Calculated properties

- Li2O [Fm-3m], Li vacancy, in the growth that favours it most: r2SCAN with HSE06 band edges (remark: further charges may be stable) defect formation energy E^f for a mid-gap Fermi level -0.66 eV
- tetragonal BaAg₂O₂ [I4₁/amd], Hᵢ center, chemical potentials set by the host's decomposition products: r2SCAN with HSE06 band edges (remark: further charges may be stable) defect formation energy E^f for a mid-gap Fermi level 1.67 eV
- VOF3 [P21/c], interstitial H, in equilibrium with the phases into which the crystal would decompose: r2SCAN+rVV10 with HSE06 band edges defect formation energy E^f for a mid-gap Fermi level -0.23 eV
- alpha-iron tetraphosphide [P2₁/c], Se_P center, Wyckoff 4e, fractional coordinates (0.07, 0.72, 0.86), defect formation energy minimized over allowed chemical potentials: r2SCAN with HSE06 band edges (remark: further charges may be stable) defect formation energy E^f for a mid-gap Fermi level 0.83 eV